When tetragonal ordered Hf$_2$Al$_{0.25}$Ga$_{0.75}$ in P422 is calculated with RPBE (remark: doubtful: it includes the strain energy of another functional's geometry), the enthalpy of mixing ΔH$_{mix}$ from the I4/mcm end members Hf$_2$Ga and Hf$_2$Al is -0.019 meV/atom.